Task: estimate the r²SCAN result for LiMoN2 [#194] (remark: the magnetic order is undecided).
Answer: net spin moment 0.1 μB per atom

Q: What does r²SCAN+U give for LiCoP2O7 [#14]?
A: The net spin moment is 0.0 μB per atom.

Task: estimate the r²SCAN+U+rVV10 result for PbTi4Ge6MoF32 [#6] (remark: the magnetic order is undecided).
Answer: net spin moment 0.1 μB per atom

Task: estimate the r²SCAN result for BiCuO2 [#11].
Answer: net spin moment 0.0 μB per atom

Q: What does BEEF-vdW give for SrCaNi [#63]?
A: The net spin moment is 0.0 μB per atom.

Task: estimate the GGA-PBEsol result for ZrTaN3 [#63].
Answer: net spin moment 0.0 μB per atom

Q: What does r²SCANh give for LiGdMg2Mo6O16 [#156] (remark: the magnetic order is undecided)?
A: The net spin moment is 0.3 μB per atom.

Task: estimate the r²SCAN result for Co18Ag20Ge3 [P-3] (remark: the magnetic order is undecided).
Answer: net spin moment 0.8 μB per atom

Q: What does HSE give for CdGe3O7 [C2]?
A: The net spin moment is 0.0 μB per atom.

Task: estimate the r²SCAN+rVV10 result for Sr4Bi3 [#220].
Answer: net spin moment 0.0 μB per atom

Task: estimate the r²SCAN result for GdTi4C2O4 [#36] (remark: the magnetic order is undecided).
Answer: net spin moment 0.6 μB per atom

Task: estimate the HSE result for Sr4Bi6O19 [I23].
Answer: net spin moment 0.0 μB per atom

Task: estimate the r²SCAN result for Mg3In2Si3O12 [#14].
Answer: net spin moment 0.0 μB per atom

Q: What does r²SCAN give for LaB3N [#139]?
A: The net spin moment is 0.0 μB per atom.

Task: estimate the r²SCAN result for NaIrCdH6 [F-43m].
Answer: net spin moment 0.0 μB per atom

Q: What does r²SCAN+rVV10 give for LiB28N28 [#10] (remark: the magnetic order is undecided)?
A: The net spin moment is 0.0 μB per atom.

Q: What does r²SCAN give for Ba2La3ZnS4 [#139] (remark: the magnetic order is undecided)?
A: The net spin moment is 0.1 μB per atom.

Task: estimate the HSE result for Zn5O2F6 [P4332].
Answer: net spin moment 0.0 μB per atom

Task: estimate the r²SCAN result for RaHf2N3 [P-3m1].
Answer: net spin moment 0.0 μB per atom

Q: What does r²SCAN give for CaAu2HfO4 [#15]?
A: The net spin moment is 0.0 μB per atom.

Q: What does r²SCAN give for Ac3S4 [#220]?
A: The net spin moment is 0.0 μB per atom.

Task: estimate the HSE result for Cd2O(CO3) [#62].
Answer: net spin moment 0.0 μB per atom

Q: What does r²SCAN+rVV10 give for La6As2Te3Se [#12]?
A: The net spin moment is 0.0 μB per atom.

Q: What does r²SCAN give for TaMoSi2N5 [#156]?
A: The net spin moment is 0.0 μB per atom.